First-principles data

Ni2GeSi, (010) film, about 12 Å thick (on the ordered crystal's own axes), with Sn for the outermost Ge by DFT-PBE -> mean distance to the nearest neighbour 2.322 Å, height between the outermost atoms 10.34 Å, distance from a replaced site to the nearest atom of the rest of the film 2.616 Å
RhSi in P2_1/c, (001) surface plane, 5.1 Å thick layer by RPBE -> calculated band gap 0.00 eV
Sn3HfS7Se in P3m1, point defect V_S (q = 0) (site 1 of 7), calculated in a cell of 36 atoms by PBE+D3(BJ) -> calculated widest gap near the Fermi level 0.503 eV, calculated gap between filled and empty levels 0.000 eV
HfTiCN in R3m, point defect N_C (q = 0), pure-element reservoirs, 28-atom supercell by rev-vdW-DF2 (remark: doubtful: it includes the strain energy of another functional's geometry) -> formation energy -2.02 eV
antifluorite Ir2P, (111) surface plane, 9.7 Å thick layer by DFT-PBE -> surface energy 1.82 J/m²
As4S3Se3 in Cm, sheet, 1 layer by PBEsol+D3(BJ) (remark: doubtful) -> ionization energy 5.30 eV
GeSi2C2 in R3m by SevenNet-l3i5 (machine-learned potential) -> bulk modulus 147 GPa
Si2CGe in P3m1, point defect V_Si (q = 0) (site 3 of 6), calculated in a cell of 36 atoms by DFT (LDA) -> density of states within about 0.4 eV of the Fermi level 0.200 states/eV per atom
Al3InAs4 in Cm, (010) surface plane, 4.1 Å thick layer by DFT (LDA) -> electron affinity 3.79 eV
AuCoSi2 in Pmn2_1 by PW91 -> calculated band gap 0.00 eV
ZrO2 in P4_2/nmc, (100) surface plane, 9.0 Å thick layer by SevenNet-l3i5 (machine-learned potential) -> surface energy 1.27 J/m²; vs measured: ZrO2 (tetragonal, P42/nmc): mean surface energy = 0.9 J/m² (powder, nanostructure, surface enthalpy, nanocrystalline, area from XRD crystallite size, oxide melt solution calorimetry)
LaCu3Ni2 in Cmmm by optB86b-vdW -> formation energy -0.25 eV per atom; vs measured: LaCu3Ni2 (P6/mmm): formation enthalpy = -107.5 kJ/mol (298 K)
w-BN, (11-20) surface plane, 3.8 Å thick layer by DFT-PBE -> calculated band gap 2.17 eV; vs measured: bulk BN (phase not stated): band gap = 6.4 eV (300 K, indirect)
SnMgO2I2 in Pmm2, isolated sheet, 2 layers thick by PBE+D3(BJ) (remark: doubtful) -> work function 5.86 eV
alpha-SnO in P4/nmm, isolated sheet, 4 layers thick by vdW-DF-C09 -> calculated smallest direct gap 1.709 eV; vs measured: bulk SnO (P4/nmm): smallest direct gap = 2.27 eV
Al2Ga2P3Cl3 in C2 by DFT-PBEsol (remark: without LO-TO splitting) -> highest zone-center phonon 434 cm⁻¹